Simulation summary

With optB88-vdW//rev-vdW-DF2, we obtain for the reaction CH3C(C)C(CH)(CH3)O* + O* → CH3C(C)C(C)(CH3)O* + OH* on Ru(0001) (remark: not checked against measurements) a surface reaction energy ΔE, each adsorbate in its own cell of 0.36 eV. Calculations on the reaction C6H6* + O* → cyclo[CCHCHCHCHCH]* + OH* on Mo(321) with r²SCAN+rVV10//rev-vdW-DF2 (remark: not checked against measurements) yield a surface reaction energy ΔE, each adsorbate in its own cell of 0.63 eV.